DFT results

When Sc3AsTe2 in R-3m is calculated with r2SCAN+rVV10, the G-modulus is 48 GPa and the Young's modulus (Y) is 119 GPa.
When calcium tin fluoride (Ca₃SnF₂) in Cmcm is calculated with hybrid DFT (HSE06), the total magnetic moment per atom is 0.00 μ_B/atom.
When iron aluminum bismuth phosphide (FeAl₃₁Bi₁₆P₁₆) in C2 is calculated with r2SCAN+rVV10, the average volume per atom is 25.3 A^3/atom.
We ran DFT (r2SCAN) on platinum silver silicide (Pt₁₅AgSi₈) in I4̄m2 and found that its G-modulus is 69 GPa and its Young's modulus (Y) is 186 GPa.
We ran hybrid DFT (HSE06) on K₂(NO₂)(NO₃) in Ima2 and found that its calculated band gap is 4.19 eV.
We ran DD-RSH-CAM with spin-orbit coupling on SrMg2N2 in P-3m1 and found that its calculated band gap is 3.32 eV.
When the (101) surface of strontium palladium antimonide (Sr₂Pd₂Sb) in C2/c is calculated with r2SCAN+rVV10, the WF is 3.32 eV.
We ran DFT (r2SCAN) on LiSb₂(PO₄)₃ in P2₁/c and found that its r2SCAN-calculated ε_inf is 3.10.
We ran QSGW on pyroxene-type BiGaO₃ and found that its calculated band gap is 4.55 eV.
We ran derived from HSE06, and from the study of doping limits (r2SCAN, against HSE06's band edges) on ZnAlAsS in R3m and found that its separation of the n-type and p-type Fermi-level pinning energies is 1.39 eV.
We ran r2SCAN+U on ZnMnO(AsO4) in Pnma and found that its site magnetic moment (max.) is 3.37 μB, its magnetic polarization J is 0.46 T and its ferromagnetic stabilization energy relative to the lowest competing magnetic order is 1 meV per magnetic atom.
When the Li-Pt-Bi compound LiPt₂Bi₄ in R3̄m is calculated with optB86b-vdW, the total magnetic moment per atom is 0.00 μ_B/atom.
We ran DFT (r2SCAN) on the (110) surface of half-Heusler ScRhTe and found that its VBM depth below vacuum is 3.59 eV.
We ran r2SCAN+rVV10 on the (0001) surface of 4Ha-NbSe₂ and found that its surface energy is 0.19 J m⁻².
We ran DFT (r2SCAN) on gadolinium tungsten oxide (Gd₂WO₆) in P2₁2₁2₁ and found that its lowest optical phonon frequency at Γ is 62 cm^-1.
When titanium aluminum oxide (Ti₆Al₂O) in Fm3̄m is calculated with DFT (r2SCAN), the G-modulus is 63 GPa and the Young's modulus (Y) is 165 GPa.
We ran hybrid DFT (HSE06) on barium calcium bismuth oxide (Ba₇CaBi₁₆O₄₈) in P3̄1m and found that its calculated Eg (with SOC) is 2.80 eV.
We ran DFT (r2SCAN) on zirconium gallium carbide (Zr₃GaC₂) in P6₃/mmc and found that its volumetric mass density is 6.46 g/cm3, its E_compound − E_competing phases is 0 meV/atom, its cohesive energy per atom is 6.77 eV atom⁻¹ and its density of states at the Fermi level is 0.24 per eV per atom.
When Sc₄PS₃ in I4/mmm is calculated with DFT (r2SCAN), the average volume per atom is 18.0 A^3/atom.
We ran band alignment (HSE06, as a correction to r2SCAN) on the (101̄0) surface of indium aluminum oxide (InAlO₃) in P6₃/mmc and found that its CBO with respect to cubic SiC (HSE06) is 1.49 eV, its Ev(cubic SiC) − Ev at the HSE06 level is 0.39 eV and its minimum band offset relative to cubic SiC at the most stable surface (HSE06) is 0.39 eV.
When Ba₂ZnTeO₆ in Fm3̄m is calculated with DFT (r2SCAN), the volumetric mass density is 6.92 g/cm3, the E_compound − E_competing phases is -42 meV/atom and the cohesive energy per atom is 4.69 eV atom⁻¹.
When the (100) surface of Ti₂FeRu₄RhB₂ in P4/mbm is calculated with DFT (r2SCAN), the surface energy is 2.59 J m⁻².
When the (111̄) surface of Cu₂ZnSiTe₂S₂ in C2 is calculated with DFT (r2SCAN), the surface energy is 0.31 J m⁻².
We ran r2SCAN (on a learned potential's structures, which DFT didn't relax again where its forces were small, with any size correction from that potential's own relaxations) on ordered Ga₀.₂₅Al₁.₇₅O₃ in R3̄ and found that its 3D O vacancy migration barrier is 1.85 eV.
We ran DFT (r2SCAN) on cesium thallium oxide (CsTlO) in C2/m and found that its E_form is -1.09 eV atom⁻¹.
We ran the study of a defect (r2SCAN+rVV10, against HSE06's band edges) on P on Se's site in 2H-WSe2 in P63/mmc and found that its energy of formation of the defect with the Fermi energy at the gap centre, in the growth limit that favours it is 0.55 eV.
We ran the study of a defect in HSE06 (with r2SCAN+rVV10's lattice and size correction) on an As_Te center in ordered MgTe₀.₅Se₀.₅ in R3m and found that its HSE06 donor ionization energy is 2.28 eV, its defect acceptor charge transition level (CTL) relative to EV from the HSE06 hybrid functional is 0.87 eV and its min(ET − EV, EC − ET) for the deepest defect level in HSE06 is 0.87 eV.
We ran r2SCAN+rVV10 on Tm₂Te₅O₁₃ in P1̄ (remark: 4f moments left out) and found that its total magnetic moment per atom is 0.00 μ_B/atom.
We ran r2SCAN+U+rVV10 on Si₂Te in Cmcm and found that its average volume per atom is 25.9 A^3/atom.
When the Co-Ni compound Co₁₇Ni₁₂ in I4̄3m is calculated with DFT (r2SCAN), the E_form is 0.08 eV atom⁻¹.
We ran DFT (r2SCAN) on the (010) surface of La-Ir-Sn compound La₂Ir₃Sn₅ in Ibam (remark: on (010), O next to La, H to Ir and La) and found that its kinetic barrier to dissociation of surface-bound H₂O with the r2SCAN meta-GGA is 0.47 eV and its transition-state (TS) energy for H₂O splitting at the r2SCAN level is -0.31 eV.
When MnCo3Al4 in I4/mmm is calculated with DFT (r2SCAN), the E_form is -0.41 eV atom⁻¹.